Simulation summary

Crystal, Space group, Case, Method, Remark, Result
Al3GaS2Te4, P1, -, PBEsol, -, longitudinal sound speed in the polycrystalline material 3.358 km s⁻¹; polycrystalline transverse sound velocity 2.002 km s⁻¹; Debye temperature from elastic constants 216.5 K
C₂HgN₂Se₂, P2₁/c, -, LDA, -, calculated bandgap energy 2.1 eV
Be₃MgSeTe₃, R3m, -0.8% axial strain in the [0001] direction, GFN1-xTB (tight binding), without LO-TO splitting, highest phonon wavenumber at q = 0 (without LO–TO splitting) 654 cm^-1
YMgAl4, F-43m, -, PBEsol, doubtful: two programs disagree under PBEsol, EPC constant λ 1.016